DFT results

crystal	symmetry	theory	remark	ΔEf [eV per atom]
SnZn₂Cs₄Si	Amm2, No. 38	GGA-PBEsol	-	-0.10
Lu2PtO2	I4/mmm	SevenNet-l3i5 (machine-learned potential)	-	-2.61
Al₃MnTiHf₂	P6mm, No. 183	LDA	doubtful: it includes the strain energy of another functional's geometry	-0.22
HgAg₂GeTe₄	I-42m, No. 121	HSE	-	-0.19
Zn₂Au₂Sr	I4/mmm, No. 139	GGA-PBEsol	-	-0.49
In₃Na	I4/mmm, No. 139	OFR2	-	-0.12
bismuth niobate	I4₁/a, No. 88	r²SCAN	-	-2.28
BiSeO	I4/mmm, No. 139	HSE	-	-0.71
NbZn	P4/mmm	r²SCAN	-	-0.12
RuCoNbSi₂	I-4m2, No. 119	HSE	doubtful: the cells may be in different spin or electronic states, so their differences needn't come from the stated change	-0.46
titanium orthosilicate	I-4m2, No. 119	RPA@r²SCAN	-	-2.96
InPd₄Sr	F-43m, No. 216	r²SCAN-L	-	-0.51